crystal	method	remark	result
monoclinic Ni$_3$Sn$_4$(001) on monoclinic zirconium trisulfide (001)	r2SCAN+rVV10	this method failed a lab check: work of separation	W$_{sep}$ 0.73 J m⁻²
tetragonal silver aluminum sulfide (110) on tetragonal magnesium silicon arsenide (110)	r2SCAN+rVV10	-	W$_{sep}$ 1.51 J m⁻²; shortest interfacial contact distance 2.21 Å; interfacial dipole shift 0.21 eV